Calculated properties

Compound, Symmetry, Method, Result
CuNb2Te4, C2/m, DFT (r2SCAN), formation energy -0.40 eV per atom
Rb3Tl3SrBr8, R-3m, r2SCAN+rVV10 shifted to the HSE06 gap, ordinary refractive index at 589 nm 1.85; refractive index along the c axis at 589 nm 1.83